Computed values

## W substituting for Cu at the coincidence interface of Al-terminated θ-CuAl2(001) with TiN(001), one solute atom per 0.72 nm², matched at 1:4 surface cells, rotated by 0°, TiN strained by 0.3% and 0.3%
DFT-r2SCAN results
remark: not checked against measurements; an idealized interface, with no sites tried inside the TiN; may depend strongly on the coverage
bulk-to-surface segregation energy (substitutional in CuAl2 to the TiN fracture face, negative when the surface is preferred): 4.34 eV